First-principles data

Compound  Symmetry  Case  Method  Mean atomic volume [A^3/atom]
rhombohedral SrLa2HfO6  R-3, No. 148  -  GGA-PBEsol  16
tetragonal Ta2AuNiCu2In2  P-4m2, No. 115  -  r²SCAN  16
orthorhombic LiMgBi  Cmcm, No. 63  -  r2SCAN+rVV10  25
tetragonal ZrIr2Au  P4/mmm, No. 123  -2% strain applied along the [001] axis  r²SCAN  16
tetragonal RhPdAs  P4/nmm, No. 129  +0.8% strain applied along the [100] axis  HSE  15
orthorhombic GaAl4AsSb4  Imm2, No. 44  -  r²SCAN  28
hexagonal Pd2Ge3  P63/mmc, No. 194  -  GGA-PBEsol  17
rhombohedral Sn5Ge2C3  R3m, No. 160  -  LDA  20